First-principles data

Compound	Space group	Theory	Enthalpy of formation [eV atom⁻¹]
CdAg$_2$GeTe$_4$	I$\bar{4}$2m, no. 121	DFT (PBEsol)	-0.11
Al3Ge	Pm-3m	PET-OMAD-S (machine-learned potential)	0.07